{"formula": "AgGaSeTe", "sg": "Cc, #9", "xc": "WC", "remark": "doubtful: it includes the strain energy of another functional's geometry", "E_f [eV/atom]": -0.3}
{"formula": "CsInS2", "sg": "I-4m2", "xc": "WC", "E_f [eV/atom]": -1.1}